Computed values

Crystal	Symmetry	Theory	ΔEf [eV per atom]
Ni3Pd11Sb2	C2/m	DFT-r2SCAN	-0.2
Li24Zr6O19(O2)5	P1	r2SCAN+rVV10	-2.4
Fr2InCmCl6	Fm-3m	HSEsol	-2.0
Sc2Te2Se	R-3m	r2SCAN+rVV10	-1.5